- Ga2La3Ni6 (Im-3m, no. 229), (310) face, spin polarisation off: r2SCAN surface energy γ 1.1 J m-2
- zinc-blende gallium arsenide (F-43m, no. 216), iodine dopant on an arsenic site: a hydrogen-like model (on r2SCAN's band mass) (remark: a hydrogen-like estimate) HSE06 donor ionization energy 0.01 eV, distance of the deepest charge transition level from the closer band edge, calculated with HSE06 0.02 eV
- NO6Ta3 (Cm, no. 8): HSE06 theoretical E_gap 3.4 eV
- O9Sr2V3 (Cc, no. 9): r2SCAN+U+rVV10 max. atomic moment 0.71 Bohr magnetons, saturation magnetisation μ_0M_s 0.00 T, ferromagnetic stabilization energy relative to the lowest competing magnetic order -4 meV per magnetic atom
- Al4AuRu3 (Pmmm, no. 47): r2SCAN incompressibility 203 GPa
- AgCu4Sc (F-43m, no. 216), (111) face: r2SCAN surface energy γ 1.6 J m-2
- SrNiAl2 (Cmcm): r2SCAN cell volume per atom 21 Å³/atom
- TlDySe2 (R-3m): r2SCAN cell volume per atom 29 Å³/atom
- MgNZr3 (Cmcm, no. 63), (010) face: r2SCAN surface energy γ 1.3 J m-2
- lanthanum hafnate pyrochlore, (211) face: r2SCAN+rVV10 electron affinity Eea calculated with a semilocal XC functional 0.91 eV, ionisation potential from a semi-local functional 5.66 eV
- F48Mo8NbY7 (P-1, no. 2): r2SCAN+U formation energy from the elements -3.5 eV per atom
- Ce7Ga (Fm-3m, no. 225): r2SCAN formation energy from the elements -0.1 eV per atom
- zinc-blende beryllium sulfide: r2SCAN+rVV10 crystal elongation from the Wulff construction 1, flatness of the Wulff polyhedron 1, surface area fraction of the dominant form on the equilibrium crystal shape 100 %, mean surface energy of the equilibrium morphology 0.871 J m-2, E_f of a 5 nm nanoparticle -1.134 eV per atom, Wulff shape sphericity Ψ 0.90
- GeHgSe (P21/m, no. 11): r2SCAN+rVV10 elastic shear modulus 11 GPa, modulus of elasticity 30 GPa
- Si4Y5 (Pnma, no. 62), (010) face: r2SCAN E_vac − EF 4.5 eV
- Co3O4 (Fd-3m), (100) surface: r2SCAN E_ads(F) from r2SCAN -0.56 eV
- GeScTa (P4/nmm, no. 129): r2SCAN incompressibility 127 GPa
- GeNiSb (P21/c, no. 14): r2SCAN (remark: on (100)) r2SCAN potential of zero charge E_pzc 0.06 V, double-layer capacitance (r2SCAN) 14.8 μF/cm²
- Ca2Mn2Ni15 (R-3m, no. 166): r2SCAN cell volume per atom 13 Å³/atom
- Ba2HSb (R-3m, no. 166): r2SCAN+rVV10 electron effective mass m* 0.56 mₑ
- GeMgNi (Pnma, no. 62): r2SCAN density 5.76 g/cm^3, energy relative to competing phases -9 meV atom⁻¹, cohesive energy per atom 3.78 eV per atom, N(EF) 0.39 per eV per atom
- AlNi2Sc2 (P4/mbm, no. 127): r2SCAN elastic shear modulus 37 GPa, modulus of elasticity 100 GPa
- K2PtCl6-type rubidium hexachlorozirconate: r2SCAN+rVV10 formation energy from the elements -2.3 eV per atom
- β-BiCsS2: HSE06 theoretical E_gap 2.4 eV [experiment: band gap = 1.43 eV (β, CsSbS2 type)]